DFT results

Q: What does r2SCAN+rVV10 give for the reaction N-H* + SiMe3(NMe2) → N-SiMe3* + HNMe2 (SiMe3(NMe2) = (dimethylamino)trimethylsilane) on θ-TaN(0001) surface with NH at full coverage in place of the next N layer (0.89 nm² cell) (remark: a structure isn't fully relaxed)?
A: The QTAIM charge of the reacting H atom at the transition state is 0.43 e and the QTAIM charge of the reacting Si atom at the transition state is 2.83 e.

Task: estimate the transition-state theory on rev-vdW-DF2//r2SCAN+rVV10 result for the reaction MoCl5 → MoCl4* + Cl* at a full inhibitor layer of pyridine (bound by pyridine → C5H4N* + ½ H2; 4.2 per nm²) on bare Pt(111) (1.67 nm² cell, gas at 10 Pa) (remark: not checked against measurements; a product has no bond to the surface, and might desorb; each molecule is taken to wait as the bound ion; with estimated vibrations).
Answer: log10(k_rev/s⁻¹) at 400 °C 9.5

Task: estimate the r2SCAN+rVV10 result for the reaction O-H* + InMe3 → O-InMe2* + CH4 (InMe3 = trimethylindium) at a full inhibitor layer of (dimethylamino)trimethylsilane (bound by SiMe3(NMe2) + H* → SiC3H9* + C2H7N; 2.5 per nm²) on amorphous HfO2 with 6.7×10¹⁴ OH/cm² (1.19 nm² cell) (remark: one patch of a glass that a learned potential made).
Answer: QTAIM charge of the reacting H atom at the transition state 0.48 e, QTAIM charge of the reacting In atom at the transition state 1.39 e and QTAIM charge of the reacting C atom at the transition state -0.46 e

Q: What does ωB97M-V//r2SCAN+rVV10 give for the reaction Ru(EtCp)* + H2 → RuH* + EtCpH on a-Al2O3/O-Ru(EtCp)* with 7.2 OH nm⁻², formed via O-H* + Ru(EtCp)(dmpd) → O-Ru(EtCp)* + Hdmpd (1.11 nm² cell) (remark: not checked against measurements; one patch of a glass that a learned potential made; the reference surface relaxed to a lower form; the slab has a lower form)?
A: The ΔE, separated reactants → separated products is 3.46 eV and the ΔE_rxn (separated reactants → separated products, surface annealed) is 3.23 eV.

Task: estimate the transition-state theory on r2SCAN+rVV10 result for the reaction Ru(EtCp)2 → C14H17Ru* + H* (by C-H scission; Ru(EtCp)2 = bis(ethylcyclopentadienyl)ruthenium) at a full inhibitor layer of acetic acid (bound by AcOH + OH* → C2H3O2* + H2O; 3.8 per nm²) on disordered RuO2 on Ru(0001) with an OH density of 3.8 nm⁻² (ruthenium native-oxide model) (1.57 nm² cell, gas at 10 Pa) (remark: not checked against measurements; an unconfirmed saddle; one patch of a glass that a learned potential made; with estimated vibrations).
Answer: Arrhenius activation energy of the surface reaction starting from the adsorbed state at 250 °C 1.75 eV, log10 of the first-order pre-exponential factor for reaction of the adsorbed species in s⁻¹ at 250 °C 13.5, log10[k(250 °C)/s⁻¹] for the adsorbed precursor state reacting -3.3, log10(k_rev/s⁻¹) at 250 °C 5.5 and log10 of the forward turnover frequency in s⁻¹ at 250 °C, neglecting the reverse reaction -7.0

Q: What does r2SCAN+rVV10 give for the reaction Ge-H* + Ru(EtCp)2 → Ge-Ru(EtCp)* + EtCpH (Ru(EtCp)2 = bis(ethylcyclopentadienyl)ruthenium) on Si0.5Ge0.5(100) surface in which each Si–Ge dimer has OH on Si and H on Ge, with the OH alternating between the two sides of the row (1.22 nm² cell) (remark: this method missed its lab check on barriers; a lower path may exist; crowded by its periodic images; one random arrangement of the alloy)?
A: The reaction barrier from the adsorbed state is 2.10 eV and the apparent activation energy relative to the separated reactants is 1.10 eV.

Task: estimate the transition-state theory on rev-vdW-DF2//r2SCAN+rVV10 result for the reaction [C6H5O3P]H* + Ru(EtCp)2 → [C6H5O3P]Ru(EtCp)* + EtCpH (Ru(EtCp)2 = bis(ethylcyclopentadienyl)ruthenium) at a full inhibitor layer of phenylphosphonic acid (bound by PhPO3H2 → PC6H6O3* + ½ H2; 1.9 per nm²) on bare Ru(0001) (1.57 nm² cell, gas at 10 Pa) (remark: not checked against measurements; with estimated vibrations).
Answer: Arrhenius activation energy for desorption of the gaseous product at 250 °C 2.01 eV and log10 of the desorption rate constant of the gaseous product in s⁻¹ at 250 °C -0.6

Q: What does optB88-vdW//r2SCAN+rVV10 give for the reaction CoCp(CO)2 → Co(C5H5)(CO)* + CO (CoCp(CO)2 = dicarbonyl(cyclopentadienyl)cobalt) at a full inhibitor layer of bis(dimethylamino)dimethylsilane (bound by SiMe2(NMe2)2 + H* → SiC4H12N* + C2H7N; 2.1 per nm²), less one molecule per cell, on amorphous SiO2 with 4.1×10¹⁴ OH/cm² (1.45 nm² cell) (remark: not checked against measurements; one patch of a glass that a learned potential made; the reference layer relaxed to a lower form; the slab has a lower form)?
A: The apparent activation energy relative to the separated reactants is 1.24 eV, the reaction barrier from the adsorbed state is 2.12 eV, the transition-state destabilization by the inhibitor (positive if raised), inhibited minus uninhibited surface at their respective best sites is 0.07 eV, the adsorbed-product state energy with respect to the isolated reactants is 1.20 eV and the ΔE, separated reactants → separated products is 1.48 eV.

Q: What does rev-vdW-DF2//r2SCAN+rVV10 give for the reaction N-H* + MoCp2H2 → N-MoH2(C5H5)* + CpH (MoCp2H2 = bis(cyclopentadienyl)dihydridomolybdenum) at a full inhibitor layer of acetic acid (bound by AcOH + NH2* → C2H3O2* + NH3; 4.3 per nm²) on a-Si3N4 with 4.3 NH2/nm² and 4.3 NH/nm² (1.16 nm² cell) (remark: not checked against measurements; from a constrained structure, not a true saddle; its edge-sharing tetrahedra may be unusually reactive; one patch of a glass that a learned potential made; the slab has a lower form)?
A: The apparent activation energy relative to the separated reactants is 2.60 eV, the reaction barrier from the adsorbed state is 3.35 eV and the transition-state destabilization by the inhibitor (positive if raised), inhibited minus uninhibited surface at their respective best sites is 1.24 eV.

Task: estimate the r2SCAN+rVV10 result for H2 adsorbed on Si(100)-(2×1), with one H on each dimer atom, carrying the product of MoOF4 → MoOF4* (with new covalent bonds, with further changes of bonds) (1.18 nm² cell) (remark: not checked against measurements; the precursor's own reaction is doubtful).
Answer: adsorption energy for molecular (undissociated) adsorption, negative if favourable -0.12 eV

Task: estimate the transition-state theory on rev-vdW-DF2//r2SCAN+rVV10 result for the reaction O-[C6H11]* + Ru(EtCp)2 → O-Ru(EtCp)* + [C6H11]EtCp (Ru(EtCp)2 = bis(ethylcyclopentadienyl)ruthenium) at a full inhibitor layer of 3-hexyne (bound by hexyne + H* → C6H11*; 2.7 per nm²), less one molecule per cell, on a-MoO3 with 4.1 OH/nm² (Mo native oxide model) (1.46 nm² cell, gas at 10 Pa) (remark: not checked against measurements; one patch of a glass that a learned potential made; with estimated vibrations).
Answer: lg(r_net / s⁻¹) per site, competing pathways excluded, T = 150 °C -36.3, lg(r_net / s⁻¹) per site, competing pathways excluded, T = 250 °C -29.6 and lg(r_net / s⁻¹) per site, competing pathways excluded, T = 350 °C -25.0

Q: What does optB88-vdW//r2SCAN+rVV10 give for MoCl5 adsorbed on bare (001) surface of tetragonal β-Mo2N-type W2N (1.46 nm² cell) (remark: not checked against measurements; its electronic state is in doubt; the slab has a lower form)?
A: The adsorption energy for molecular (undissociated) adsorption, negative if favourable is -7.12 eV.

Q: What does transition-state theory on HSE06-D3(BJ)//r2SCAN+rVV10 give for the reaction Mo(NMe2)3* + H2 → MoH(NMe2)2* + HNMe2 on Cu2O(100) with 5.6 bridging OH per nm² (a model of copper's native oxide), carrying the product of O-H* + Mo(NMe2)4 → O-Mo(NMe2)3* + HNMe2 (1.43 nm² cell, gas at 10 Pa) (remark: not checked against measurements; its electronic state is in doubt)?
A: The Arrhenius activation energy of the surface reaction starting from the adsorbed state at 250 °C is 1.12 eV, the log10[k(250 °C)/s⁻¹] for the adsorbed precursor state reacting is -0.7, the log10(k_rev/s⁻¹) at 250 °C is 3.5 and the log10 of the reactive sticking coefficient at 250 °C is -14.2.

Task: estimate the transition-state theory on rev-vdW-DF2//r2SCAN+rVV10 result for tricarbonyl(trimethylenemethane)ruthenium adsorbed on a full inhibitor layer of (dimethylamino)dimethyl(octyl)silane (bound by SiMe2(nOct)(NMe2) → SiC12H28N* + ½ H2; 1.1 per nm²) on TiN (100), bare (1.78 nm² cell, gas at 10 Pa) (remark: not checked against measurements; with estimated vibrations).
Answer: log10 of the equilibrium fractional coverage by the intact molecule at 250 °C, ignoring reactions -10.3

Q: What does transition-state theory on rev-vdW-DF2//r2SCAN+rVV10 give for the reaction [C6H5N]H* + MoO2Cl2 → [C6H5N]MoOCl2(OH)* at a full inhibitor layer of aniline (bound by aniline → C6H6N* + H*; 3.6 per nm²) on unpassivated (111)-oriented CoSi2 with a terminal Si-Co-Si trilayer (1.10 nm² cell, gas at 10 Pa) (remark: not checked against measurements; an unconfirmed saddle; the product can fall back, so it assumes a further step that takes 1 s; with estimated vibrations)?
A: The lg(r_net / s⁻¹) per site, competing pathways excluded, T = 250 °C is -13.8, the lg(r_net / s⁻¹) per site, competing pathways excluded, T = 400 °C is -13.9 and the lg(r_net / s⁻¹) per site, competing pathways excluded, T = 550 °C is -14.0.

Task: estimate the transition-state theory on rev-vdW-DF2//r2SCAN+rVV10 result for the reaction Ru(tmm)(CO)3 → Ru(CO)3* + tmm* (Ru(tmm)(CO)3 = tricarbonyl(trimethylenemethane)ruthenium) on clean (111) surface of copper (0.88 nm² cell, gas at 10 Pa) (remark: this method missed its lab check on sticking probabilities; a lower, reacted state exists; crowded by its periodic images; the saddle covers only part of the step; the saddle may be that of another motion; with estimated vibrations).
Answer: log10[k(250 °C)/s⁻¹] for the adsorbed precursor state reacting 12.8

Task: estimate the r2SCAN+rVV10 result for the reaction MoCl5 → MoCl4* + Cl* at a full inhibitor layer of benzoic acid (bound by PhCOOH → C7H5O2* + ½ H2; 2.0 per nm²), less one molecule per cell, on clean (110) surface of tungsten (1.48 nm² cell) (remark: not checked against measurements; from a constrained structure, not a true saddle).
Answer: apparent activation energy relative to the separated reactants -7.04 eV and transition-state destabilization by the inhibitor (positive if raised), inhibited minus uninhibited surface at their respective best sites -0.28 eV

Task: estimate the transition-state theory on optB88-vdW//r2SCAN+rVV10 result for the reaction [C4H9S]* + Ru(EtCp)2 → EtCp* + [C4H9S]Ru(EtCp) (Ru(EtCp)2 = bis(ethylcyclopentadienyl)ruthenium) at a full inhibitor layer of butanethiol (bound by BuSH → C4H9S* + ½ H2; 6.5 per nm²), less one molecule per cell, on bare NiAl(110) (0.92 nm² cell, gas at 10 Pa) (remark: not checked against measurements; a lower path may exist; an inhibitor lifts off the surface, over an unknown barrier; from a constrained structure, not a true saddle; the reference layer relaxed to a lower form; with estimated vibrations).
Answer: log10[k(250 °C)/s⁻¹] for the adsorbed precursor state reacting -45.2

Q: What does transition-state theory on optB88-vdW//r2SCAN+rVV10 give for HfCl4 adsorbed on GaN(0001) with 3/4 ML OH and 1/4 ML H2O on the top-layer Ga atoms (1.05 nm² cell, gas at 10 Pa) (remark: not checked against measurements; includes a surface proton's move; the polar slab has an unscreened field; the slab has a lower form)?
A: The log10 of the equilibrium fractional coverage by the intact molecule at 250 °C, ignoring reactions is 0.0.

Q: What does transition-state theory on rev-vdW-DF2//r2SCAN+rVV10 give for the reaction Ru(tmm)(CO)3 → C7H5O3Ru* + H* (by C-H scission; Ru(tmm)(CO)3 = tricarbonyl(trimethylenemethane)ruthenium) at a full inhibitor layer of (dimethylamino)trimethylsilane (bound by SiMe3(NMe2) → SiC5H14N* + ½ H2; 1.9 per nm²), less one molecule per cell, on clean (111) surface of iridium (1.59 nm² cell, gas at 10 Pa) (remark: not checked against measurements; other bonds change too; with estimated vibrations)?
A: The lg(r_net / s⁻¹) per site, competing pathways excluded, T = 150 °C is 4.2, the lg(r_net / s⁻¹) per site, competing pathways excluded, T = 250 °C is 4.2 and the lg(r_net / s⁻¹) per site, competing pathways excluded, T = 350 °C is 4.1.

Q: What does transition-state theory on r2SCAN+rVV10 (no better than guessing on published processes) give for the initial uptake of MoF6 with no inhibitor on Si0.5Ge0.5(100)-(2×1), with one H on each dimer atom versus amorphous Si3N4 with 4.3 NH2 and 4.3 NH per nm² (precursor at 10 Pa) (remark: this method missed its lab check on sticking probabilities; first steps on ideal surfaces, not a film's selectivity; one patch of a glass that a learned potential made; the slab has a lower form; this approach missed its lab check on selectivity; uptake on H-terminated SiGe may be too high)?
A: The decimal logarithm of the uptake-rate ratio H:SiGe to Si3N4 at 400 °C is -5.8 and the decimal logarithm of the uptake-rate ratio H:SiGe to Si3N4 at 550 °C is -4.2.

Task: estimate the transition-state theory on rev-vdW-DF2//r2SCAN+rVV10 result for the reaction Ru(tmm)(CO)3 → C7H5O3Ru* + H* (by C-H scission; Ru(tmm)(CO)3 = tricarbonyl(trimethylenemethane)ruthenium) at a full inhibitor layer of (dimethylamino)trimethylsilane (bound by SiMe3(NMe2) → SiC5H14N* + ½ H2; 2.0 per nm²) on clean (111) surface of rhodium (0.99 nm² cell, gas at 10 Pa) (remark: not checked against measurements; assumes that the H is carried off; its electronic state is in doubt; r2SCAN+rVV10's magnetism here may be an artefact; with estimated vibrations).
Answer: lg(r_net / s⁻¹) per site, competing pathways excluded, T = 150 °C -7.3, lg(r_net / s⁻¹) per site, competing pathways excluded, T = 250 °C -6.4 and lg(r_net / s⁻¹) per site, competing pathways excluded, T = 350 °C -5.7

Task: estimate the HSE06-D3(BJ)//r2SCAN+rVV10 result for the reaction Ru(dmbd)(CO)2* + H2 → RuH(CO)2(dmbd·H)* on wurtzite CoO(0001) with 5.7 bridging OH per nm² (a model of cobalt's native oxide), carrying the product of Ru(dmbd)(CO)3 → Ru(dmbd)(CO)2* + CO (1.40 nm² cell) (remark: not checked against measurements).
Answer: reaction barrier from the adsorbed state 1.32 eV, apparent activation energy relative to the separated reactants 1.19 eV and reaction energy from the separated reactants to the adsorbed products, with the surface annealed -0.30 eV